Relaxed structures from a DFT study of the reaction Si3H8* → SiH3SiH2* + SiH3* on Si-terminated tetragonal WSi2(112) precovered with 14.5 F per nm²

They can include metastable forms and reference structures, such as a clean host or a free molecule. Learned potentials proposed many of the starting structures, and made any amorphous part.

A slab (F18Si60W24), relaxed in rev-vdW-DF2 with the first 48 atoms held:
102
Lattice="12.8777 0 0 -3.2607 9.6582 0 0 0 27.5" pbc="T T F"
Si 3.079 3.092 6
Si 9.518 3.092 6
Si -0.154 6.311 6
Si 6.285 6.311 6
Si 3.051 9.531 6
Si 9.49 9.531 6
Si 5.51 2.3 6.67
Si 11.949 2.3 6.67
Si 2.276 5.519 6.67
Si 8.715 5.519 6.67
Si -0.957 8.739 6.67
Si 5.482 8.739 6.67
W 1.479 1.485 7.322
W 7.918 1.485 7.322
W 4.685 4.705 7.322
W 11.124 4.705 7.322
W 1.451 7.924 7.322
W 7.89 7.924 7.322
Si 3.887 0.671 7.973
Si 10.326 0.671 7.973
Si 0.654 3.89 7.973
Si 7.093 3.89 7.973
Si 3.86 7.109 7.973
Si 10.299 7.109 7.973
Si 3.085 3.098 8.643
Si 9.524 3.098 8.643
Si -0.148 6.317 8.643
Si 6.29 6.317 8.643
Si 3.057 9.537 8.643
Si 9.496 9.537 8.643
W 5.493 2.283 9.294
W 11.932 2.283 9.294
W 2.26 5.503 9.294
W 8.699 5.503 9.294
W -0.973 8.722 9.294
W 5.465 8.722 9.294
Si 1.462 1.468 9.946
Si 7.901 1.468 9.946
Si 4.668 4.688 9.946
Si 11.107 4.688 9.946
Si 1.435 7.907 9.946
Si 7.874 7.907 9.946
Si 3.893 0.676 10.616
Si 10.332 0.676 10.616
Si 0.66 3.896 10.616
Si 7.099 3.896 10.616
Si 3.866 7.115 10.616
Si 10.304 7.115 10.616
W 3.047 3.065 11.222
W 6.277 6.287 11.227
W 3.035 9.545 11.235
W 9.494 9.508 11.244
W 9.516 3.094 11.307
W -0.158 6.314 11.292
Si 11.955 2.243 11.902
Si 5.479 2.292 11.973
Si 2.248 5.501 12.045
Si 5.456 8.67 12
Si -0.983 8.753 12.047
Si 8.624 5.505 12.053
Si 11.071 4.697 12.499
Si 7.878 7.912 12.5
Si 1.519 1.46 12.615
Si 7.827 1.46 12.613
Si 4.64 4.634 12.61
Si 1.517 7.968 12.575
W 3.891 7.093 13.121
W 3.978 0.734 13.213
W 10.366 0.71 13.166
W 0.635 3.839 13.226
W 10.338 7.17 13.241
W 7.103 3.908 13.259
Si 3.047 3.117 13.794
Si -0.34 6.004 13.813
Si 9.326 2.888 13.931
Si 3.133 9.405 13.851
Si 8.84 9.006 14.352
Si 12.058 2.17 14.466
Si 5.426 5.715 14.569
Si 8.694 0.205 14.997
F 6.263 2.807 15.119
Si 8.042 5.271 15.147
F 9.507 6.089 15.074
F 0.343 7.304 15.14
Si -1.202 8.14 15.108
F -0.494 9.64 15.15
F 10.216 3.605 15.151
Si 5.034 1.698 15.371
F 7.169 6.683 15.419
Si 1.093 4.315 15.708
F 2.214 5.46 15.9
F 8.41 1.416 16.045
F 5.46 8.612 16.007
F 8.781 8.854 15.957
F 12.105 1.93 16.054
F 5.114 5.201 16.058
F 5.686 0.626 16.387
F 4.121 2.51 16.402
F -0.19 4.903 16.495
F 1.574 3.103 16.626
F 8.1 4.648 16.603
F -1.603 7.925 16.622
